Calculated properties

According to HSE06, MgBa₃Ge₂(010) surface in Ibam, orthorhombic (7.7 Å film) has a theoretical electronic band gap of 0.3 eV. According to HISS, the (110) surface of FeRhCoGa in F-43m (6.2 Å film) (remark: doubtful: the cells may be in different spin or electronic states, so their differences needn't come from the stated change) has a magnetic moment of 1.4 μ_B/atom. According to HSE06, Pd₂PtTe₆(10-11) surface in R-3, rhombohedral (11.3 Å film) has a work function of 5.0 eV. According to SG4, half-Heusler IrTaGe(110) surface (6.3 Å film) (remark: doubtful: it includes the strain energy of another functional's geometry) has a surface formation energy of 2.7 J m⁻².